Calculated properties

According to QSGW, BaMg2O3 (Immm) (at 12 GPa) has a calculated lowest direct bandgap of 6.757 eV.
According to PET-OMat-S (machine-learned potential), Ir3RhCu (Cm) has a B0 of 267 GPa.
According to DFT (PBEsol), ordered Pt4CoZn0.5Hg0.5 (I4/mmm) has a magnetic moment of 0.45 μB/atom.
At the SG4 level, ordered Cd0.75Hg0.25S0.25Se0.75 (Amm2) shows a B0 of 53 GPa.